crystal  symmetry  case  theory  remark  relative energy taking the Amm2 atomic ordering with 60% unlike-species pairs as zero [meV/atom]
Ni₂Co₃Ru₅  Amm2, orthorhombic  Amm2 ordering, 50% unlike pairs  OFR2  doubtful: it includes the strain energy of another functional's geometry  12.73